Simulation summary

Q: What does r2SCAN+SOC give for the (10-10) surface of LaRhGa (space group P-62m) (6.1 Å film)?
A: The E_vac − EF is 2.60 eV.

Q: What does r2SCAN give for a (11-20)-oriented surface of Nb4AlSiC2 (space group P-6m2, #187) (6.3 Å film)?
A: The E_vac − EF is 3.76 eV.

Q: What does N12 give for a (10-10)-oriented surface of MgAu2AgAl2 (space group P-3m1, #164) (11.6 Å film)?
A: The E_vac − EF is 4.43 eV.

Task: estimate the PBEsol result for a (110)-oriented surface of AgZn2Ga (space group P4/mmm, #123) (4.8 Å film).
Answer: E_vac − EF 4.50 eV

Q: What does HSE06 give for the (101) surface of IrO2 (space group P42/mnm) (5.2 Å film)?
A: The E_vac − EF is 5.51 eV.

Q: What does LDA give for a (11-20)-oriented surface of CoNi (space group P-6m2, #187) (3.7 Å film)?
A: The E_vac − EF is 4.92 eV.

Task: estimate the SOGGA result for a (110)-oriented surface of Ti3Cu (space group P4/mmm, #123) (6.1 Å film).
Answer: E_vac − EF 3.92 eV

Q: What does AM05 give for a (110)-oriented surface of Ru (space group Fm-3m, #225) (12.0 Å film)?
A: The E_vac − EF is 4.05 eV.
As measured, Ru (hexagonal close packed, P63/mmc) has a work function of 4.71 eV.